First-principles data

| crystal | case | theory | remark | result |
|---|---|---|---|---|
| amorphous In-Ga-Zn-O (In:Ga:Zn = 1:4:1) | Ga atom (bonded to 6 O; to 5 O without the defect; 3.53 Å from the defect) at interstitial H (charge -1; as a hydroxyl; nearest metals Ga at 2.4 Å, Ga at 2.4 Å, Ga at 2.4 Å, Ga at 2.5 Å and Ga at 2.8 Å) | HSE06 on r2SCAN geometries | such values missed their lab check; a learned potential made the glass; it may ionize in a larger cell; metals trap two of the electrons, and in HSE06 such forms are almost never as stable as charge +1 | ⁷¹Ga C_Q -15.2 MHz |
| EtOH adsorbed on Si(100)-(2×1), with one F on each dimer atom | coverage 0.85 per nm², intact | r2SCAN+rVV10 | - | deformation energy of the substrate 0.07 eV; E(adsorbate in adsorbed geometry) − E(relaxed free adsorbate) 0.02 eV; interaction term of the adsorption energy, with adsorbate and surface in their deformed geometries -0.73 eV; non-local van der Waals contribution to the adsorption energy -0.20 eV |
| CH3N(C)CH2CH2NCH2* → CH3N(C)CH2CH2NCH* + H* on Al/Ni-terminated NiAl(110) | - | rev-vdW-DF2 | this method missed its lab check | forward activation barrier from the adsorbed reactant 0.53 eV |
| isolated slab with 6 metal-atom layers built from bulk ferroelectric Pca21 HfO2 in the (001) orientation | polar axis c, 1×2 cell, with 2 × (OH⁻ added on the positive face and H⁺ added on the negative face), doped with 1 Nb for Hf and 1 N for O per 52 Å² cell, dopants in the outermost cation layer at the polarization's positive face | PBEsol on r2SCAN+rVV10 geometries | not checked against measurements; includes a lasting rearrangement of the host | solution energy (taking up monoclinic NbON and giving off monoclinic HfO2) -0.550 eV per Nb |
| amorphous Al2O3 with 7.2 OH/nm² | MoCl5 adsorbed on a full inhibitor layer of butylphosphonic acid (bound by BuPO3H2 + OH* → PC4H10O3* + H2O; 5.4 per nm²), 1.11 nm² cell | transition-state theory on HSE06-D3(BJ)//r2SCAN+rVV10 | not checked against measurements; one patch of a glass that a learned potential made; the reference layer relaxed to a lower form; the slab has a lower form; with estimated vibrations | decadic logarithm of the molecular desorption rate constant in s⁻¹ at 250 °C 12.1; decadic logarithm of the molecular desorption rate constant in s⁻¹ at 400 °C 13.1 |
| hydroxylated monoclinic ZrO2(-111) with 4.5 bridging OH nm⁻² | reaction O-H* + MoO2Cl2 → O-MoO2Cl* + HCl at a full inhibitor layer of trimethoxy(propyl)silane (bound by Si(nPr)(OMe)3 + H* → SiC5H13O2* + CH4O; 2.3 per nm²), 1.33 nm² cell, gas at 10 Pa | transition-state theory on ωB97M-V//r2SCAN+rVV10 | not checked against measurements; no saddle was found; the products lie above the transition state; with estimated vibrations | log10 of the reactive uptake coefficient at 400 °C -7.9 |
| bare Co(0001) | O atom (in C8H10O2Ru; bonded to C, and to Co of the surface; one of 2 alike) of the adsorbed product of the step Ru(dmbd)(CO)3 → Ru(dmbd)(CO)2* + CO* (dmbd = 2,3-dimethylbutadiene), coverage 1.19 per nm² | PBEsol ΔSCF on r2SCAN+rVV10 geometries | not checked against measurements; the product may have lower forms | EB(O 1s) + φ(adsorbate-free surface) − EB(O 1s of gaseous Ru(dmbd)(CO)3, site bonded to C) -3.11 eV |
| InGaZnO4 (R3m) with Zr on 25% of the Zn sites (3.1×10²¹ cm⁻³) | crystal with Ga and Zn in separate layers, periodic array of neutral dopants, at the undoped r2SCAN lattice, no spin-orbit coupling | HSE06 on r2SCAN geometries | not checked against measurements; the valence band edge is ill-defined | valence band edge shift due to doping (lowest split component) -2.353 eV; spectral weight in the lowest-energy level arising from valence band edge splitting 7 %; energy of the second-lowest VBM-derived level in the doped crystal relative to the undoped VBM -1.086 eV; spectral weight of the second-lowest VBM-derived level 30 %; shift on doping of the third-lowest level into which the valence band edge splits -0.388 eV; spectral weight of the third-lowest level into which the valence band edge splits 20 % |